InScO3 (space group R-3c) / MACE-MPA-0 (machine-learned potential) / softest optical mode frequency at q = 0 (negative if unstable): -151.6 cm⁻¹
SrMg2Pb (space group P4/mmm) / DFT (PBEsol) / softest optical mode frequency at q = 0 (negative if unstable): 64.85 cm⁻¹
Ti2TaRu3 (space group P4/mmm) / SevenNet-l3i5 (machine-learned potential) / softest optical mode frequency at q = 0 (negative if unstable): -36.45 cm⁻¹
ordered GaP0.5As0.5 (space group C2), on the lattice of In2PAs / GFN1-xTB (tight binding) / softest optical mode frequency at q = 0 (negative if unstable): 69.11 cm⁻¹
CaPb3I8, nanosheet, +3% biaxial strain in its plane / r²SCAN+rVV10 / softest optical mode frequency at q = 0 (negative if unstable): 23.25 cm⁻¹
anti-NiAs-type NbN / PET-OMAD-S (machine-learned potential) / softest optical mode frequency at q = 0 (negative if unstable): 185.5 cm⁻¹
Cs2O (space group R-3m), -2% biaxial strain in the (0001) plane / DFT (PBE) / softest optical mode frequency at q = 0 (negative if unstable): 47.48 cm⁻¹
trigonal Te (space group P3_221), +0.8% uniaxial strain along [1-100] / DFT (PBEsol) / softest optical mode frequency at q = 0 (negative if unstable): 79.85 cm⁻¹